Computed values

r2SCAN meta-GGA run on VNiIr₆ (Fmmm, orthorhombic), 193Ir Mössbauer parameters finished: average isomer shift relative to Ir metal = 0.48 mm/s
r2SCAN shifted to the HSE06 gap run on LiCdGaF₆ (P3̄1c, trigonal) finished: static refractive index n(0) = 1.48, electronic dielectric constant = 2.18, refractive index n (λ = 589 nm) = 1.48, long-wavelength Δn = 0.005, Δn at 589 nm = 0.005, reciprocal dispersive power = 88
r2SCAN+rVV10 run on PaS2Cl (Cmcm) finished: average volume per atom = 23 A^3/atom
r2SCAN meta-GGA run on Au2Sb (Cmcm) finished: density of states at the Fermi energy including spin-orbit interaction = 0.38 per eV per atom